Simulation summary

Task: estimate the TASK on r2SCAN geometries result for Cd-doped AlP (F-43m, 6.25% of Al sites substituted, 1.5×10²¹ cm⁻³) (periodic array of neutral dopants, at the undoped r2SCAN lattice, no spin-orbit coupling) (remark: the same calculation in HSE06 missed its lab check; the mass is rough, as the band is strongly mixed).
Answer: hole Drude effective mass 0.696 m_e and unscreened plasma frequency 1.74 eV